Calculated properties

## ordered In$_{0.8}$Ga$_{0.2}$P$_{0.6}$Sb$_{0.4}$ (space group R3m, #160), at 2 GPa
MACE-MPA-0 (machine-learned potential) results
remark: without LO-TO splitting
highest zone-center phonon: 325 cm-1

## h-BN (space group P63/mmc), +1.5% shear strain between [1-100] and [0001]
r2SCAN+rVV10 results
lowest optical phonon at the zone centre (negative if imaginary): 52.65 cm⁻¹

## Tl$_{2}$At$_{3}$ (space group I4$_{1}$/amd, #141)
PET-MAD-S 1.6 (machine-learned potential) results
remark: without LO-TO splitting
highest zone-center phonon: 108 cm-1

## LaTeO$_{3}$F (space group P$\bar{1}$, #2)
LDA results
calculated band gap: 3.74 eV

## Al2BiO8Sb (space group Cmmm)
r2SCAN results
formation energy: -2.13 eV/atom

## Al$_{2}$InP$_{2}$As (space group I$\bar{4}$m2, #119), under uniaxial strain of -3.6% in the [110] direction
GFN1-xTB (tight binding) results
energy relative to the unstrained cell: 4.995 meV/atom
uniaxial stress, positive in tension: -1.856 GPa

## ordered ZnS$_{0.4}$Te$_{0.6}$ (space group I$\bar{4}$m2, #119)
LDA results
electron effective mass: 0.11 m_e

## Zn2OS (space group Pmmn)
SevenNet-0 (machine-learned potential) results
volume: 13.8 Å³/atom

## ZnY$_{2}$GeO$_{6}$ (space group R$\bar{3}$, #148)
LDA results
electron effective mass: 0.54 m_e

## potassium oxide (space group Pnma, #62)
MACE-MPA-0 (machine-learned potential) results
formation energy: -1.07 eV/atom
experiment: K2O (anti-fluorite, Fm-3m): formation enthalpy = -86.4 kcal/mol (298 K)

## Ir$_{7}$Ag (space group P4/mmm, #123)
GFN1-xTB (tight binding) results
volume: 15.6 Å³/atom

## Ga$_{2}$In$_{3}$MgO$_{8}$ (space group Imm2, #44)
r2SCAN-L results
calculated band gap: 0.00 eV